[PBE0] Cd2Hg2SSeTe2 (space group Cmm2): calculated energy gap = 1.2 eV